First-principles data

We ran harmonic transition-state theory on RPBE//rev-vdW-DF2 on W(CH$_3$)$_5$(a) → W(CH$_3$)$_4$(a) + CH$_3$(a) at the Si-terminated WSi$_2$(112) surface, tetragonal polymorph (remark: further bonds break past the saddle) and found that its decadic logarithm of the forward rate coefficient in s⁻¹ at 200 °C is 13.0, its decadic logarithm of the forward rate coefficient in s⁻¹ at 300 °C is 13.1, its decadic logarithm of the forward rate coefficient in s⁻¹ at 400 °C is 13.1 and its log10 of the reverse reaction rate per site in s⁻¹ at unit coverages and 300 °C is -8.7. We ran r2SCAN+rVV10//rev-vdW-DF2 on TaI$_5$ [Pnma, No. 62] (remark: not checked against measurements) and found that its enthalpy of formation at 298 K from solid Ta and I2 gas at 1 bar (harmonic approximation) is -0.845 eV per atom. When the reaction Si-O + H2O → Si-OH + H-O of one molecule with one Si-O bond in HfSiO$_4$ in the amorphous state (single typical site: bond length 1.62 Å, Si under attack with 4 O neighbors, departing O with 2 Si neighbors and a bond angle of 140°) is calculated with r2SCAN+rVV10 (remark: barely checked against measurements; a learned potential made the glass; other bonds change too; probably about 0.2 eV too low, to judge by coupled cluster on molecules; the search is unsure in glasses with a metal; the highest of 2 saddles; includes the molecule's move from another atom, where it may react more easily), the E$_a$ (from the molecule's lowest state next to the bond) is 2.77 eV. When a C atom (in C6H12; bonded to 3 H and C; one of 2 alike) of reacted 3-hexyne (turned into C6H11 (with H from the slab, on H and Ru)) on Ru(0001) fully covered with fcc-site H (coverage = 0.99/nm2) is calculated with PBEsol ΔSCF on r2SCAN+rVV10 geometries (remark: not checked against measurements; other products may be lower), the core-level C 1s binding-energy shift (relative to C bonded to 3 H and C in gaseous hexyne, after adding the adsorbate-free surface's work function) is -1.30 eV. When the gas-phase dissociative ionization e⁻ + AuMe2(PMe3) → AuMe(PMe3)⁺ + CH3 + 2 e⁻ is calculated with PBE0-D3(BJ)//ωB97X-D3(BJ) (remark: not checked against measurements), the thermochemical threshold at 0 K is 7.87 eV. We ran HSE06-D3(BJ)//r2SCAN+rVV10 with a CCSD(T) cluster correction on the reaction H2O(g) → OH* + H* (dissociative adsorption) at two bonded surface atoms (bare Ge and bare Ge) on H/Ge(110) surface, H-covered everywhere but the reaction site (1.36 nm² slab cell) (remark: r2SCAN+rVV10 missed its lab check on barriers) and found that its barrier height referenced to the adsorbed state is 1.22 eV, its E$_{TS}$ − E(separated reactants) is 0.59 eV and its ΔE‡_rev is 2.00 eV. When surface decomposition of Ta(CH$_3$)$_2$Cl$_2$* to Ta(CH$_3$)$_2$Cl* + Cl* on the Si termination of TaSi$_2$(10-12) is calculated with optB88-vdW//rev-vdW-DF2 (remark: the same calculation in rev-vdW-DF2 missed its lab check; the surface itself rearranges), the transition-state energy relative to the adsorbed reactant is 0.43 eV. We ran rev-vdW-DF2 with HSE06 band edges on interstitial F in β-Ga2O3 [C2/m] (with the pure elements as reservoirs) (remark: a lower state may be missing; not checked against measurements) and found that its formation energy with the Fermi level at midgap is 0.32 eV and its thermodynamically stable charge state at E$_F$ = E$_{VBM}$ + E$_g$/2 is -1 e. When an unsaturated bond on a Si atom bonded to three N atoms, close to the interface of Si$_3$N$_4$ on the polar faces of GaN (1.0 Å into the amorphous Si3N4 from interface 2, the N face, (000-1), of GaN against Si3N4, total charge 0, reaction: Si-H + NH3 → Si-NH2 + H2) is calculated with DFT-r2SCAN (remark: one path at one site in one model; only H's modes are counted; not checked against measurements), the ΔE$_{ZPE}$‡ (forward, H) is -0.181 eV, the zero-point energy correction to the forward activation energy, with deuterium is -0.128 eV, the ZPE(transition state) − ZPE(final state) for hydrogen is -0.030 eV, the ΔZPE‡_rev (D) is -0.022 eV, the ZPE correction to the reaction energy (H) is -0.151 eV and the zero-point vibrational energy (ZPVE) correction to the energy of reaction, deuterium case is -0.107 eV. When the band of the O-H stretch of weakly hydrogen-bonded OH bonded to Si (2 modes per cell) at the reacting site after the step O-H* + Si(nPr)(OMe)3 → O-Si(nPr)(OMe)2* + MeOH on (101) surface of α-cristobalite SiO$_2$ with 4.9 Q³ silanols/nm² (lateral cell size 1.6 nm²) is calculated with rev-vdW-DF2 (remark: the product may have lower forms), the average bond length for the stretching mode is 0.978 angstrom. We ran r2SCAN+rVV10 on Sc-substituted wurtzite AlN (41.7% cation-site substitution) ((0001) film, equibiaxial strain +2%, one SQS realization (Al$_{28}$Sc$_{20}$N$_{48}$), single polarization domain) and found that its clamped-ion C33 is 319 GPa. We ran r2SCAN with semicore states on an O atom (bonded to 1 In, 1 Ga and 1 Zn at 1.80 to 2.19 Å) in amorphous InGaZnO4 (cooled at 3 K/ps) (defect-free, quenched sample 4) (remark: such values missed their lab check; a learned potential made the glass) and found that its C_Q (e²qQ/h) of ¹⁷O is -4.21 MHz.